Calculated properties

beta-SiC, Ga_Si center, q = -1 / HSE06 hybrid DFT / Ga–C distance to the 4 nearest C neighbors: 1.99 Å / stretching force constant between gallium and each of its 4 nearest carbon atoms: 8.6 eV/Å²
the reaction CH3N(CH)CH2* → CH3N(CH)CH* + H* on Mo(110) / RPBE//rev-vdW-DF2 / energy barrier for the surface reaction from the adsorbed initial state: 0.53 eV
otherwise bare Si(001)-2×1 surface with a full top layer of Ge atoms, reaction N (adatom) + Ge (top layer) → N (top layer) + Ge (adatom) (an adatom's exchange into the top layer), lateral cell area of 2.36 nm² / rev-vdW-DF2//r2SCAN+rVV10 (remark: not checked against measurements) / energy change of the reaction: -0.86 eV / energy of reaction to the product, lowest-energy site found: -0.99 eV
the gas-phase reaction PbBr2 → PbBr + Br / ωB97M-V//PBE0-D3(BJ) (remark: spin-orbit coupling is treated only roughly) / bond strength as the dissociation enthalpy at T = 298 K: 263.6 kJ mol⁻¹ / ΔrG (298 K, 1 bar): 230 kJ mol⁻¹ / ΔrG (500 K, 1 bar): 206 kJ mol⁻¹ / ΔrG (700 K, 1 bar): 182 kJ mol⁻¹